DFT results

r²SCAN predicts that PbGe2Si5 [I-42m] has a hole conductivity effective mass (directional harmonic mean) of 0.151 m_e.
r²SCAN predicts that ordered Mg0.5Hg0.5S [Pmc21, #26] has a hole conductivity effective mass (directional harmonic mean) of 0.566 m_e.
r²SCAN predicts that MgZnGeO4 [Cmc21] has a hole conductivity effective mass (directional harmonic mean) of 1.546 m_e and an ω_max(Γ) of the simulation cell of 716.5 cm^-1.
AK13 predicts that Na2Li2SrP2 [R-3m, #166] (remark: doubtful) has a hole conductivity effective mass (directional harmonic mean) of 0.766 m_e.
r²SCAN predicts that AlGa2PSb2 [I-4m2, #119] has a hole conductivity effective mass (directional harmonic mean) of 0.153 m_e.
HLE17 predicts that LaSb2O4I [P4/mmm, #123] has a hole conductivity effective mass (directional harmonic mean) of 0.722 m_e.
r²SCAN predicts that SnZrCl6 [R-3, #148] (remark: doubtful: two programs disagree under PBEsol) has a hole conductivity effective mass (directional harmonic mean) of 1.584 m_e.
r²SCAN gives Sr2CaSnTe4 [P2/m, #10] a hole conductivity effective mass (directional harmonic mean) of 0.793 m_e.
PBEsol gives LiZrRhSn [F-43m] a hole conductivity effective mass (directional harmonic mean) of 0.942 m_e, a Hill-averaged shear modulus GH of 72.76 GPa, a polycrystalline Young's modulus (Hill) of 185.6 GPa, a C11 of 202.5 GPa and a C12 of 105.3 GPa.
PBEsol gives Rb2AuAgTe2 [C2/m, #12] a hole conductivity effective mass (directional harmonic mean) of 0.747 m_e.
r²SCAN gives Cd2AsCl [I-42d, #122] (remark: doubtful) a hole conductivity effective mass (directional harmonic mean) of 2.380 m_e.
HSE06 gives ScYTa2O8 [P2, #3] (remark: doubtful) a hole conductivity effective mass (directional harmonic mean) of 2.600 m_e.
PBEsol gives Sr2Zr3O8 [C2/m, #12] a hole conductivity effective mass (directional harmonic mean) of 2.186 m_e, a Hill-averaged shear modulus GH of 48.31 GPa, a polycrystalline Young's modulus (Hill) of 127.0 GPa, an ω_max(Γ) of the simulation cell of 636.6 cm^-1, a Poisson's ratio from the Hill-averaged bulk and shear moduli of 0.315 and a vL (polycrystal) of 6.057 km s⁻¹.
optB88-vdW gives W3Te4S2 [P1, #1] a hole conductivity effective mass (directional harmonic mean) of 1.166 m_e and an alloy formation enthalpy from the R3m parent compounds WS2 and WTe2 of 13.53 meV/atom.
HSE06 gives SrScInSnO6 [R3, #146] (remark: doubtful) a hole conductivity effective mass (directional harmonic mean) of 3.296 m_e.
PBEsol predicts that RbCdAsBr3Cl3 [P1, #1] (remark: doubtful) has a hole conductivity effective mass (directional harmonic mean) of 4.118 m_e.
PBEsol predicts that scheelite LuNbO4 [I41/a, #88] has a hole conductivity effective mass (directional harmonic mean) of 1.919 m_e and an ω_max(Γ) of the simulation cell of 782.9 cm^-1.
r²SCAN gives Ba2SrPbS4 [P2/m, #10] (remark: doubtful) a hole conductivity effective mass (directional harmonic mean) of 0.623 m_e.
vdW-DF-cx gives SrZrSi2O7 [Cmcm, #63] a hole conductivity effective mass (directional harmonic mean) of 3.528 m_e.
HLE17 gives BaSr2Al4O9 [R-3m, #166] (remark: doubtful) a hole conductivity effective mass (directional harmonic mean) of 1.485 m_e.
PBEsol gives Zr4PdPt3Ge4 [P-43m] a hole conductivity effective mass (directional harmonic mean) of 0.430 m_e, a Hill-averaged shear modulus GH of 63.33 GPa, a polycrystalline Young's modulus (Hill) of 167.2 GPa, a C11 of 216.8 GPa and a C12 of 123.5 GPa.
vdW-DF-cx gives CsRbIBr [Imm2] a hole conductivity effective mass (directional harmonic mean) of 1.259 m_e, a Hill-averaged shear modulus GH of 5.00 GPa, a polycrystalline Young's modulus (Hill) of 13.26 GPa, an ω_max(Γ) of the simulation cell of 94.02 cm^-1, an alloy formation enthalpy from the P-6m2 parent compounds CsRbBr2 and CsRbI2 of 8.760 meV/atom and a Poisson's ratio from the Hill-averaged bulk and shear moduli of 0.326.
LDA predicts that SrGeS2 [Pm] has a hole conductivity effective mass (directional harmonic mean) of 0.405 m_e.
v2-sregTM gives NaGeAs [P63mc, #186] a hole conductivity effective mass (directional harmonic mean) of 0.359 m_e.
PBEsol predicts that Ba3GeSe5 [I4/mcm, #140] has a hole conductivity effective mass (directional harmonic mean) of 0.527 m_e, a Hill-averaged shear modulus GH of 20.98 GPa, a polycrystalline Young's modulus (Hill) of 52.88 GPa, a C11 of 53.29 GPa and a C12 of 22.43 GPa.
r²SCAN predicts that CaAg2TiS4 [I-4, #82] has a hole conductivity effective mass (directional harmonic mean) of 1.222 m_e.
r²SCAN gives NaScTi2O6 [R3, #146] (remark: doubtful) a hole conductivity effective mass (directional harmonic mean) of 2.680 m_e.
HSE06 predicts that FrCs3At4 [Im-3m, #229] has a hole conductivity effective mass (directional harmonic mean) of 0.866 m_e, a Hill-averaged shear modulus GH of 5.58 GPa, a polycrystalline Young's modulus (Hill) of 14.02 GPa, an ω_max(Γ) of the simulation cell of 49.30 cm^-1, an alloy formation enthalpy from the Pm-3m parent compounds FrAt and CsAt of 0.569 meV/atom and a Poisson's ratio from the Hill-averaged bulk and shear moduli of 0.258.
PBEsol gives KAlS2 [P-4m2, #115] (remark: doubtful) a hole conductivity effective mass (directional harmonic mean) of 1.490 m_e.
PBEsol gives ordered AlP0.5As0.5 [R-3m, #166] a hole conductivity effective mass (directional harmonic mean) of 0.240 m_e, a Hill-averaged shear modulus GH of 38.21 GPa, a polycrystalline Young's modulus (Hill) of 97.25 GPa, a C11 of 128.3 GPa and a C12 of 44.85 GPa.
r²SCAN gives CsRbHgGeSe4 [I-4] a hole conductivity effective mass (directional harmonic mean) of 0.957 m_e and an ω_max(Γ) of the simulation cell of 261.4 cm^-1.
MS1 gives Zr3Pd4As4 [I-42m, #121] a hole conductivity effective mass (directional harmonic mean) of 0.335 m_e.